Crystal  Space group  Theory  Result
LiPd2Ga3  P-3m1  r2SCAN  volume 14.4 Å³/atom
FrV₃O₆(TeO₃)₂  P6₃  r2SCAN  net magnetization 0.00 μB per atom
RaSeO₃  Pm3̄m  HSE06 with spin-orbit coupling  HSE06+SOC band gap 0.24 eV; E_inv (HSE06, negative for inverted bands) -2.06 eV; topological energy gap from the HSE06 hybrid functional 0.24 eV
LaBN₂  Cmc2₁  r2SCAN  ion-clamped dielectric constant 6.19; lowest optical phonon frequency at Γ 41 cm^-1; highest Γ-point phonon frequency including LO–TO splitting 1318 cm^-1; mean polar phonon frequency 186 cm^-1
K₂RhInH₆  Fm3̄m  r2SCAN  density 3.78 g/cm3; decomposition energy (negative if stable) 65 meV per atom; E_coh per atom 2.62 eV/atom
ThRuTe  F4̄3m  HSE06  calculated direct band gap 1.10 eV
K₂Pd(CN)₄  I4₁/amd  HSE06  static dielectric constant κ 5.7
B8 AlP  -  r2SCAN  ρ(300 K) 34.9 μΩ-cm
Zr₂I₃Cl  Pmn2₁  r2SCAN+rVV10  splitting between the top two valence bands at the VBM 0.35 eV; smallest splitting between the lowest and next conduction bands near the conduction band minimum 0.00 eV; minimum splitting between the top two valence bands near the VBM 0.14 eV; mean in-plane effective mass of holes mh* 1.06 m0
CaCd2TeO6  P21/c  r2SCAN  net magnetization 0.00 μB per atom
Zr₃Nb₆Ge₂C₇  R3̄m  PBEsol  full-QHA αV/3 at 300 K (PBEsol) 6.3 ×10⁻⁶ K⁻¹
KGaTe₂  I4/mcm  r2SCAN+rVV10  calculated VBM–CBM gap 0.93 eV